Measurements on undoped Tl2SiSe3 (phase not stated) find a band gap of 2.1 eV. Calculations on Va_{Se}⁰ (site 1 of 3) in Tl2SiSe3 in P-1, no. 2 (cell size N_atoms = 36) with HSE06 hybrid DFT yield a calculated widest gap near the Fermi level of 2.153 eV and a calculated gap between filled and empty levels of 2.153 eV. With r2SCAN+D3(BJ), we obtain for Al2S2ClBr in Cm, no. 8 a lattice constant a of 13.87 Å, a lattice constant b of 3.673 Å and a lattice constant c of 6.604 Å. Calculations on HfNb2IrO8 in Cmmm with optB88-vdW yield a density of states within about 0.4 eV of the Fermi level of 0.146 states/eV per atom. Calculations on a sheet of Zr3HfSe8 in R-3m, no. 166 (3L) with SevenNet-l3i5+D3(BJ) (machine-learned potential) yield a cleavage energy of 0.4 J/m2.